Simulation summary

According to r²SCAN, rhombohedral lanthanum formate [R3m] (remark: signs depend on the cell's orientation) has a Pockels tensor component r22 (electronic part) of -1.01 pm/V, a Pockels tensor component r51 (electronic part) of 0.05 pm/V, a Pockels tensor component r33 (electronic part) of 0.37 pm/V and a Pockels tensor component r13 (electronic part) of 0.05 pm/V.
According to r²SCAN, cubic Zn4P6N12Se [I-43m] (remark: signs depend on the cell's orientation) has a Pockels tensor component r41 (electronic part) of -0.66 pm/V.
According to r²SCAN, tetragonal Ca4BiPO [I4mm] (remark: signs depend on the cell's orientation) has a Pockels tensor component r13 (electronic part) of 0.19 pm/V, a Pockels tensor component r33 (electronic part) of -0.61 pm/V and a Pockels tensor component r51 (electronic part) of 0.21 pm/V.
At the r²SCAN level, Zn2WMoN4 [P-6m2] (remark: signs depend on the cell's orientation) shows a Pockels tensor component r22 (electronic part) of 0.13 pm/V.
At the r²SCAN level, triclinic Ba2As6O11 [P1] (remark: signs depend on the cell's orientation) shows a Pockels tensor component r23 (electronic part) of -0.40 pm/V, a Pockels tensor component r22 (electronic part) of -0.42 pm/V, a Pockels tensor component r42 (electronic part) of -0.46 pm/V, a Pockels tensor component r12 (electronic part) of -0.07 pm/V, a Pockels tensor component r32 (electronic part) of -0.32 pm/V and a Pockels tensor component r43 (electronic part) of -0.27 pm/V.
According to r²SCAN and r²SCAN+rVV10, monoclinic Ag2CdSiTe3S [Cm] (remark: signs depend on the cell's orientation) has a Pockels tensor component r42 (electronic part) of -4.60 pm/V, a Pockels tensor component r11 (electronic part) of 4.67 pm/V, a Pockels tensor component r23 (electronic part) of -4.56 pm/V, a Pockels tensor component r13 (electronic part) of 3.16 pm/V, a Pockels tensor component r51 (electronic part) of 2.85 pm/V and a Pockels tensor component r31 (electronic part) of 2.43 pm/V.
According to r²SCAN, tetragonal La2AgCuO2Te2 [P-4m2] (remark: signs depend on the cell's orientation) has a Pockels tensor component r13 (electronic part) of 0.03 pm/V and a Pockels tensor component r51 (electronic part) of 0.04 pm/V.
According to r²SCAN and r²SCAN+rVV10, rhombohedral Ag3VSe3S [R3m] (remark: signs depend on the cell's orientation) has a Pockels tensor component r13 (electronic part) of 0.73 pm/V, a Pockels tensor component r33 (electronic part) of 1.13 pm/V, a Pockels tensor component r51 (electronic part) of 0.70 pm/V and a Pockels tensor component r22 (electronic part) of 0.10 pm/V.
At the r²SCAN and r²SCAN+rVV10 level, triclinic ZnGa2TeSe3 [P1] (remark: signs depend on the cell's orientation) shows a Pockels tensor component r41 (electronic part) of 3.46 pm/V, a Pockels tensor component r63 (electronic part) of 3.52 pm/V, a Pockels tensor component r52 (electronic part) of 3.43 pm/V, a Pockels tensor component r23 (electronic part) of 0.80 pm/V, a Pockels tensor component r11 (electronic part) of 0.60 pm/V and a Pockels tensor component r53 (electronic part) of 0.49 pm/V.
According to r²SCAN, rhombohedral PZT 50/50 [R3m] (remark: signs depend on the cell's orientation) has a Pockels tensor component r33 (electronic part) of 1.76 pm/V, a Pockels tensor component r51 (electronic part) of 0.20 pm/V, a Pockels tensor component r22 (electronic part) of -0.67 pm/V and a Pockels tensor component r13 (electronic part) of 0.18 pm/V.
At the r²SCAN level, BaB5O7F3 [Cmc21] (remark: signs depend on the cell's orientation) shows a Pockels tensor component r51 (electronic part) of 0.78 pm/V, a Pockels tensor component r13 (electronic part) of 0.76 pm/V, a Pockels tensor component r33 (electronic part) of -0.66 pm/V, a Pockels tensor component r42 (electronic part) of -0.33 pm/V and a Pockels tensor component r23 (electronic part) of -0.37 pm/V.
According to r²SCAN, KBa2P5O15 [Pc] (remark: signs depend on the cell's orientation) has a Pockels tensor component r11 (electronic part) of -0.26 pm/V, a Pockels tensor component r13 (electronic part) of -0.19 pm/V, a Pockels tensor component r23 (electronic part) of -0.14 pm/V, a Pockels tensor component r53 (electronic part) of 0.06 pm/V, a Pockels tensor component r33 (electronic part) of 0.45 pm/V and a Pockels tensor component r42 (electronic part) of -0.14 pm/V.
At the r²SCAN level, Ca(OH)Cl [P63mc] (remark: signs depend on the cell's orientation) shows a Pockels tensor component r33 (electronic part) of -0.60 pm/V, a Pockels tensor component r51 (electronic part) of -0.06 pm/V and a Pockels tensor component r13 (electronic part) of -0.06 pm/V.
At the r²SCAN level, hexagonal Ca3C3Se [P-6m2] (remark: signs depend on the cell's orientation) shows a Pockels tensor component r22 (electronic part) of 1.21 pm/V.
At the r²SCAN level, cubic ordered Mg0.125Zn0.875Se [F-43m] (remark: signs depend on the cell's orientation) shows a Pockels tensor component r41 (electronic part) of -2.12 pm/V.
At the r²SCAN level, KBrO3 [R3m] (remark: signs depend on the cell's orientation) shows a Pockels tensor component r33 (electronic part) of -2.05 pm/V, a Pockels tensor component r51 (electronic part) of -1.21 pm/V, a Pockels tensor component r13 (electronic part) of -1.03 pm/V and a Pockels tensor component r22 (electronic part) of 0.42 pm/V.
At the r²SCAN level, hexagonal yttrium indium oxide [P63cm] (remark: signs depend on the cell's orientation) shows a Pockels tensor component r33 (electronic part) of -0.09 pm/V, a Pockels tensor component r51 (electronic part) of 0.19 pm/V and a Pockels tensor component r13 (electronic part) of 0.19 pm/V.
At the r²SCAN level, monoclinic Pr3Si2O7Cl3 [P21] (remark: signs depend on the cell's orientation) shows a Pockels tensor component r41 (electronic part) of 0.25 pm/V, a Pockels tensor component r32 (electronic part) of -0.07 pm/V, a Pockels tensor component r63 (electronic part) of 0.24 pm/V, a Pockels tensor component r52 (electronic part) of 0.24 pm/V, a Pockels tensor component r43 (electronic part) of -0.07 pm/V and a Pockels tensor component r22 (electronic part) of 0.39 pm/V.
At the r²SCAN and r²SCAN+rVV10 level, trigonal ordered MoSe0.5S1.5 [P3m1] (remark: signs depend on the cell's orientation) shows a Pockels tensor component r33 (electronic part) of -2.54 pm/V, a Pockels tensor component r51 (electronic part) of -0.14 pm/V, a Pockels tensor component r22 (electronic part) of 0.11 pm/V and a Pockels tensor component r13 (electronic part) of -0.06 pm/V.
At the r²SCAN level, La2CuAlS5 [Cmc21] (remark: signs depend on the cell's orientation) shows a Pockels tensor component r33 (electronic part) of -0.10 pm/V, a Pockels tensor component r23 (electronic part) of -0.39 pm/V, a Pockels tensor component r13 (electronic part) of -0.53 pm/V, a Pockels tensor component r42 (electronic part) of -0.39 pm/V and a Pockels tensor component r51 (electronic part) of -0.54 pm/V.
According to r²SCAN, orthorhombic MgAlON [Pca21] (remark: signs depend on the cell's orientation) has a Pockels tensor component r33 (electronic part) of -0.90 pm/V, a Pockels tensor component r23 (electronic part) of 0.19 pm/V, a Pockels tensor component r13 (electronic part) of 0.09 pm/V, a Pockels tensor component r42 (electronic part) of 0.18 pm/V and a Pockels tensor component r51 (electronic part) of 0.09 pm/V.
At the r²SCAN and r²SCAN+rVV10 level, orthorhombic barium gold tin selenide BaAu2SnSe4 [I222] (remark: signs depend on the cell's orientation) shows a Pockels tensor component r41 (electronic part) of 2.05 pm/V, a Pockels tensor component r52 (electronic part) of 1.75 pm/V and a Pockels tensor component r63 (electronic part) of 1.49 pm/V.
According to r²SCAN, orthorhombic strontium tetraborate [Pmn21] (remark: signs depend on the cell's orientation) has a Pockels tensor component r13 (electronic part) of -0.39 pm/V, a Pockels tensor component r51 (electronic part) of -0.39 pm/V, a Pockels tensor component r23 (electronic part) of -0.27 pm/V, a Pockels tensor component r42 (electronic part) of -0.27 pm/V and a Pockels tensor component r33 (electronic part) of 0.69 pm/V.
According to r²SCAN, MoO3 [Pc] (remark: signs depend on the cell's orientation) has a Pockels tensor component r33 (electronic part) of -7.01 pm/V, a Pockels tensor component r62 (electronic part) of -4.90 pm/V, a Pockels tensor component r11 (electronic part) of -6.26 pm/V, a Pockels tensor component r21 (electronic part) of -4.07 pm/V, a Pockels tensor component r31 (electronic part) of -0.44 pm/V and a Pockels tensor component r23 (electronic part) of -0.36 pm/V.